According to CCSD(T)//ωB97X-D3(BJ), the gas-phase dissociative electron attachment e⁻ + FeCpH(CO) → FeCpH⁻ + CO (remark: not checked against measurements; some of this molecule's thresholds have a large triples correction) has a thermodynamic threshold energy at 0 K of 0.30 eV. According to LDA on r2SCAN+rVV10 geometries, a free-standing HfO2 slab (parent phase: monoclinic P21/c, orientation: (111), cation layers: 6) (bare slab, 2 La_Hf + 1 V_O per 49 Å² cell, La in the topmost cation layer) (remark: not checked against measurements) has a reaction energy for La doping that consumes hexagonal La2O3 and yields monoclinic HfO2 of -0.793 eV per La and a Δ(E_vac,near − E_vac,far) on doping (faces near to and far from the dopants) of -0.63 eV. At the rev-vdW-DF2 level, SiH2I2 adsorbed on Si-terminated CoSi2(111) precovered with 6.3 I per nm² (1.12 nm² cell) (remark: the layer has a lower arrangement that the search missed) shows a q_ads (Bader) of -0.03 e, a ΔΦ (after minus before adsorption) of 0.16 eV and a top harmonic vibrational frequency of the adsorbed species of 2176 cm⁻¹. According to DFT-HSE06, N on O's site next to Y on Ti's site in anatase TiO2 (space group I41/amd) (charge +1, spin 1/2, about Cs symmetry) has a total spin population on the N atoms of 0.68 electrons, a total spin population on the O atoms of 0.35 electrons, a total spin population on the Ti atoms of -0.03 electrons and a total spin population on the Y atoms of 0.00 electrons. At the DFT (LDA) level, wurtzite-structure ZnO with 8.33% of its cation sites occupied by Ca ((0001) film, ε_xx = ε_yy = -1%, single SQS cell (Zn44Ca4O48), lowest unconstrained switching pathway found, 48 f.u. switched) (remark: not checked against measurements) shows an activation barrier for ferroelectric switching of 61.8 meV per formula unit. According to DFT-PBEsol, a native Mo interstitial (Mo(i)) in MoSi2 (space group I4/mmm, No. 139) (remark: the same calculation in r2SCAN missed its lab check on diffusion in compounds; its lowest form is Mo on Si's site plus Si interstitial; a lower path may exist) has an E_m in the basal plane of 1.09 eV, a saddle-point energy relative to the unreconstructed defect, in the basal plane of 0.02 eV, an E_m along c of 2.37 eV and an E_sp − E_unrec (∥ c), saddle point minus unreconstructed defect of 1.30 eV. According to LAK on r2SCAN geometries, a Zn atom (bonded to 4 O at 1.93 to 2.04 Å) in amorphous indium gallium zinc oxide with an atomic ratio of In:Ga:Zn = 1:3:6 (no defects, quench #6) (remark: such values missed their lab check; a learned potential made the glass) has an electric quadrupole interaction constant C_Q(⁶⁷Zn) of 17.8 MHz. According to DFT-r2SCAN, F on O's site next to Zr on Sc's site in cubic Sc2O3 (space group Ia-3) (charge 0, on the Sc site with 6 O at 2.08 to 2.16 Å, atom: F with 3 Sc at 2.14 to 2.27 Å, 1 Zr at 2.64 Å and 4 O at 2.66 to 2.76 Å, part of the defect) has a F Bader charge q (ground state) of -0.84 e. According to DFT-HSE06, a V_N–F complex near the Si3N4/polar GaN interface (3.4 Å inside the a-Si3N4 layer, measured from interface 1 with the Ga-face (0001) of GaN) (remark: one site in one model) has a net spin moment of the cell at charge +2 of 0.00 Bohr magnetons, a shortest bond length of the F atom, to Si, charge state +2 of 1.761 angstrom and an IAO charge on the fluorine atom (q = +2) of -0.43 e. At the ωB97M-V//ωB97X-D3(BJ) level, the gas-phase ligand exchange ReCl5 + SiH3N(CH3)2 → Re(N(CH3)2)Cl4 + SiH3Cl shows a κ_Eck at 100 °C for the highest-lying TS of 1, a κ_Eck at 200 °C for the highest-lying TS of 1, a κ_Eck at 300 °C for the highest-lying TS of 1 and a κ_Eck at 400 °C for the highest-lying TS of 1. According to TASK on r2SCAN+rVV10 geometries, technetium-doped 2H-MoS2 (P63/mmc) at a doping level of 7.7×10²⁰ atoms/cm³ (4.17% Mo-site substitution) (bulk van der Waals crystal, ordered neutral dopants, lattice fixed at undoped-host r2SCAN+rVV10 values, mm2 (C2v) site, without spin-orbit coupling) (remark: not checked against measurements; another form is close in energy, and other methods may prefer it) has a change in VBM energy due to doping, with the host atom cores as reference of -0.029 eV, a spectral weight P_Km(k) of the valence band edge state of 97 %, a projection of the VBM state onto Tc of 3.8 %, a difference in valence band edge energy between spin channels (minority minus majority) of 0.043 eV, a doping-induced conduction band edge shift (aligned at the host cores) of 0.008 eV and a Bloch character retained by the conduction band edge of 74 %. At the DD-r2SCAN level, an O-site vacancy (VO) in zircon (ZrSiO4) (total spin moment of 0 μB in the 0 charge state and 1 μB in the -1 charge state) shows a generalised configuration coordinate offset ΔQ between the 0 and -1 charge states of 1.69 amu^½ Å and a maximum ionic displacement between the 0 and -1 charge states of 0.12 angstrom. According to LAK on r2SCAN geometries, an O atom (bonded to 4 In at 2.11 to 2.28 Å) in amorphous In-Ga oxide (In:Ga = 2:1) (defect-free, quenched sample 6) (remark: such values missed their lab check; a learned potential made the glass; the sign means little, as η is near 1) has a ¹⁷O quadrupole coupling constant (C_Q) of 1.89 MHz. At the DFT-r2SCAN level, S(i) migration in Ni2Al3 (space group P-3m1, No. 164) (resting state S_Ni plus kicked-out Ni, rate-limiting saddle of three-dimensional migration, CN = 5 Al, off-lattice host Ni) shows a smallest ħω of the three localized S modes in a rigid host lattice of 30 meV, a S vibrational energy ħω (middle of three modes, frozen host lattice) of 34 meV and a highest vibrational mode energy ħω of S (host atoms fixed) of 40 meV. According to DD-PBE0, the Cl_O defect in a-In-Ga-Zn-O with a cation ratio of In:Ga:Zn = 2:3:1 (at an O site with original bond lengths of 1.85 and 2.02 Å (Ga–O) and 2.09 Å (In–O)) (remark: a learned potential made the glass; not checked against measurements; one site in one model) has a Fermi level, counted upwards from the conduction band minimum, at which the ion takes two electrons and parts into a neutral O vacancy and a distant ion (charge +1) of 0.07 eV. According to LAK on r2SCAN geometries, an O atom (bonded to 2 In and 1 Ga; 3.02 Å from the defect) at an O vacancy (charge +2; the missing O was bonded to 2 In and 1 Ga; nearest metals In at 2.1 Å, Ga at 2.2 Å, In at 2.5 Å, In at 2.9 Å and In at 3.1 Å) in a-InGaO (In:Ga = 1:2) (remark: such values missed their lab check; a learned potential made the glass; includes a lasting rearrangement of the glass) has a ¹⁷O quadrupole coupling constant (C_Q) of 5.81 MHz. According to r2SCAN+rVV10, the reaction Si-O + HBr → Si-Br + H-O of one molecule with one Si-O bond in amorphous HfSiO4 network (lowest among the bonds of this kind examined) (remark: barely checked against measurements; a learned potential made the glass; probably about 0.2 eV too low, to judge by coupled cluster on molecules; the search is unsure in glasses with a metal; the molecule may have easier ways to react; the attacked bond doesn't fully break; a higher saddle may lie on the way) has a saddle-point energy (isolated molecule + pristine glass taken as zero) of 0.28 eV. At the r2SCAN+rVV10 level, the reaction 1/2 I2(g) → I(surface) on initially clean ZrN(100) after adsorption of 9.5 I atoms per nm² (0.84 nm² slab cell) (remark: not checked against measurements) shows a mean reaction energy between zero coverage and this coverage of -1.54 eV and an interval-averaged reaction energy (coverage from 7.2/nm² to the current coverage) of 0.11 eV. At the DLPNO-CCSD(T)/CBS//B3LYP-D4 plus ωB97M-V/SMD solvation level, the aqueous cleavage of the Si-F bond of Si(OH)3-F by water (1 further explicit water, in pure water, associative path) (remark: this method missed its lab check; in ωB97M-V/SMD it lies below a neighboring minimum, so is no barrier from that side) shows a Gibbs free energy change at 25 °C from the separated reactants to transition state 1 (Si-O bond-forming step) of 39.2 kJ mol⁻¹. According to r2SCAN+rVV10, SiH3(NMe2) adsorbed on AlN(10-10), with one NH2 on each top Al and one H on each top N (molecular adsorption, coverage 1.08 nm⁻²) has an adsorbate net charge from Bader analysis of -0.01 e and an adsorption-induced change in vacuum level, ΔE_vac of -0.15 eV. According to DFT-r2SCAN, an Ti atom dissolved interstitially in amorphous HfAl2O5 (q = 0, cell-to-cell mean) (remark: not checked against measurements; a learned potential made the glass; an electronic state is unsure; a lower path may be missing; charge or spin leaves the guest in some cells) has an energy barrier to migrate 10 Å from the most stable site of 3.19 eV. According to PBEsol with a finer k-mesh on r2SCAN+rVV10 geometries, the short-circuited Ru(0001)/Pca2_1-Hf0.5Zr0.5O2(111)/Ru(0001) heterostructure (6 cation planes thick, ordered alloy, hcp Ru strained to fit the film, abrupt single-domain model, polarization counted from cubic fluorite, with Mo in place of all the outermost cations and 1 O added for each outermost cation at its top interface, polarized toward the top interface) (remark: the same calculation in HSE06 missed its lab check; rough, as the potential in the film isn't linear; the film became distorted at an interface) has an electron injection barrier at the electrode from which the polarization points away of 1.72 eV, a conduction-band offset from the electrode Fermi level (P toward the interface) of 2.00 eV, a Φ_p (P pointing away from the interface) of 2.39 eV and a p-type SBH (polarization into the interface) of 2.11 eV. At the HISS level, interstitial O near the interface of amorphous HfO2 on amorphous InGaZn4O7 (0.1 Å into the amorphous InGaZn4O7 from interface 2, bonded to 2 O at charge +2, bonded to 1 Ga + 1 Hf + 1 Zn at charge -2) (remark: one site in one model; a metastable level in HSE06; the glass itself may hold the carrier; the same calculation in HSE06 missed its lab check) shows a (0/-1) charge transition level above the a-InGaZn4O7 VBM of 2.93 eV. At the HSE06 on r2SCAN geometries level, a Ga atom (with a share of the trapped electrons; neighbours O at 1.89, 1.89 and 1.91 Å; nearest metal In at 2.58 Å; 3.81 Å from the defect) at an O vacancy holding one H (charge -1; as H on metal; the missing O was bonded to 3 Ga; nearest metals Ga at 1.7 Å, Ga at 1.8 Å, Ga at 2.2 Å, In at 3.2 Å and Ga at 3.4 Å) in a-InGaO (In:Ga = 1:5) (remark: such values missed their lab check; a learned potential made the glass; metals trap two of the electrons, and in HSE06 such forms are almost never as stable as charge +1) shows a ⁷¹Ga quadrupolar coupling constant C_Q of -20.5 MHz and a quadrupolar asymmetry parameter η_Q of 0.23.